Simulation summary

Within DFT (r2SCAN), Ca4Bi2O [Pnma] is found to have a calculated Eg (direct) of 1.20 eV. Within r²SCANh, MgCdSi2As4 [Pc] is found to have a mean atomic volume of 23.6 Å³ per atom. a (001)-oriented Al4Sn3Ta3S20 surface [P1] was studied in DFT (r2SCAN), where its E_surf equals 0.03 J/m^2. a (001)-oriented Ni4Al5S surface [I4/mmm] (non-spin-polarized) was studied in DFT (r2SCAN), where its E_surf equals 0.05 J/m^2. Within r²SCAN+rVV10, Sr2Mg2Sb2Te [R-3m] is found to have a ρ of 4.41 g/cm³, an energy above the convex hull of competing phases of 0 meV atom⁻¹ and a cohesive energy (E_coh) of 3.48 eV per atom. Within DFT (r2SCAN), Sm6Ni16AlSi6 [Fm-3m] (remark: 4f moments left out; the magnetic order is undecided) is found to have a largest local moment of 0.28 μ_B, a magnetization of 0.09 T, an absolute DOS spin polarization at EF of 2 % and an E(lowest non-FM order) − E(FM) of 3 meV per magnetic atom. Zn10Sn3O13 [P-3m1] was studied in DFT (r2SCAN), where its ⟨γ⟩_Wulff equals 0.48 J/m^2, its flatness of the crystal's equilibrium form equals 1, its elongation of the Wulff shape equals 1.53, its sphericity of the equilibrium crystal shape equals 0.84 and its ΔEf (5 nm particle) equals -1.475 eV per atom. A neutral Al vacancy in HfAl8C7 [R3m] was studied in DFT (r2SCAN), where its change in net spin moment caused by a single vacancy equals 0.00 μ_B.